{"compound": "hexagonal Nb5N6", "space_group": "P6_3/mcm, no. 193", "method": "r2SCAN meta-GGA", "DOS(EF) [per eV per atom]": 0.41}
{"compound": "hexagonal TlScSe2", "space_group": "P6_3/mmc, no. 194", "method": "r2SCAN+rVV10", "electron DOS mass mde [mₑ]": 3.4, "NC (300 K) [cm^-3]": 1.6e+20, "CB1–CB2 separation [eV]": 0.00, "effective mass of a hole (m*h) [mₑ]": 0.28, "effective hole mass for density of states calculations [mₑ]": 0.34, "VB effective density of states at room temperature [cm^-3]": 4.9e+18}
{"compound": "alpha-cadmium diphosphide", "method": "r2SCAN meta-GGA", "Pugh ratio (K/G)": 2.06, "longitudinal sound velocity [km/s]": 4.98, "S-wave velocity VS [km/s]": 2.70, "average acoustic velocity [km/s]": 3.01, "θ_Debye [K]": 314, "lower limit of lattice thermal conductivity [W/(m·K)]": 0.71}
{"compound": "B20 AuBe", "method": "r2SCAN meta-GGA", "5d-projected electron count per Au site in the occupied bands": 9.5, "mean energy of the filled gold 5d states measured from the Fermi level [eV]": -5.55}